orthorhombic MnFeF4 (Cmmm) / DFT-LDA / magnetic moment per atom: 0.17 μ_B/atom
rhombohedral Sc2InGaO6 (R3) / GLLB-SC / calculated energy band gap: 6.41 eV
hexagonal BiAlO3 (P63/mmc), constrained to the LuAlO3 lattice / r2SCAN meta-GGA / calculated minimum direct band gap: 1.996 eV
monoclinic Ge2InSbTe5 (Cm), under biaxial strain of +4.5% in the (100) plane / SevenNet-0 (machine-learned potential) / ΔE vs. the undeformed cell: 20.90 meV/atom / mean in-plane stress σ∥ (positive = tensile): 2.062 GPa
trigonal ZrSi3C2Ge2 (P3m1) / GGA-PBE (remark: doubtful: it includes the strain energy of another functional's geometry) / formation enthalpy: 0.19 eV per atom
SnGeO4 (P2/c), -2.4% biaxial strain in the (100) plane / PET-OMAD-S (machine-learned potential) / atomic volume: 10.3 A^3/atom
delta′-NbN (P63/mmc) / SevenNet-l3i5 (machine-learned potential) / formation enthalpy: -1.07 eV per atom; vs lab value: NbN (phase not stated): formation enthalpy = -59 kcal/mol (298 K)
Nb2Co3Ag (R-3m), -1.5% uniaxial strain along [1-100] / GGA-PBE / mean transverse normal strain: 0.546 %
WSe2, sheet / rSCAN / ionization energy: 5.38 eV
trigonal Zn2In2S5 (P-3m1) / PBE+D3(BJ) / density: 4.965 g/cc / mean distance to the closest neighbouring atom: 2.527 Å / lattice parameter a: 3.703 Å / c: 14.66 Å / mean distance d_avg of the 3 nearest atoms from the In site: 2.497 Å
rhombohedral KLuS2 (R-3m), under 2 GPa / GGA-PBE / hole eff. mass (directional harmonic avg.): 0.498 m_e
monoclinic ordered Ge0.5Si2.5N4 (Pm), under biaxial strain of +2.4% in the (010) plane / DFT-LDA / electron effective mass m*: 0.76 m_e
In2AlGaN4 (P3m1) / GGA-PBEsol / electron effective mass m*: 0.10 m_e
hexagonal Cu2InGaO4 (P-6m2), +1.5% [0001] uniaxial strain, lateral dimensions fixed / GGA-PBE (remark: without LO-TO splitting) / highest optical phonon frequency at Γ: 661 cm⁻¹
orthorhombic TiMo (Pmm2) / PET-MAD-S 1.6 (machine-learned potential) / formation enthalpy: -0.11 eV per atom
orthorhombic ordered Si0.5Sn0.5 (Pmma), under biaxial strain of -2.4% in the (001) plane / optB86b-vdW / atomic volume: 26.4 A^3/atom
trigonal Ta4CN (P31m) / PET-MAD-S 1.6 (machine-learned potential) / GH: 128.0 GPa / VRH Young's modulus: 328.6 GPa / energy relative to the ordered P312 structure: -5.577 meV/atom / Poisson's ratio (Voigt–Reuss–Hill average): 0.284 / longitudinal acoustic velocity (polycrystalline average): 5.260 km s⁻¹ / polycrystalline shear wave velocity: 2.888 km s⁻¹
rhombohedral ordered Bi2S1.5Te1.5 (R3m), under biaxial strain of +1% in the (0001) plane / MACE-MPA-0+D3(BJ) (machine-learned potential) / atomic volume: 29.8 A^3/atom
Zr5AgSn3 (P63/mcm) / GGA-PBEsol / atomic volume: 21.1 A^3/atom
SrAl2Se4 (Cccm), on the lattice of SrGa2Se4 / HSE06@PBE / calculated minimum direct band gap: 3.941 eV
monoclinic ordered Sn0.25Ge0.375Si0.375 (Pm) / HSE06 hybrid DFT (remark: doubtful: the step to a band edge, which was taken from another method's bands, may not hold here) / calculated energy band gap: 0.45 eV
orthorhombic PbSnSTe (Pmm2) / GGA-PBE (remark: without LO-TO splitting) / highest optical phonon frequency at Γ: 180 cm⁻¹
orthorhombic ordered Sn0.5Ge0.5 (Fmmm), +2.4% shear deformation between [100] and [010] / DFT-LDA / electronic DOS in a window of about ±0.2 eV centered on the Fermi energy: 0.391 states/eV per atom / average Fermi velocity: 8.841 10⁵ m/s
ordered W0.5Mo0.5S2, freestanding sheet, uniaxial strain of +1.6% parallel to the shortest primitive vector / PET-OMat-S+D3(BJ) (machine-learned potential) / lowest zone-center optical phonon frequency (negative if imaginary): 145.2 cm⁻¹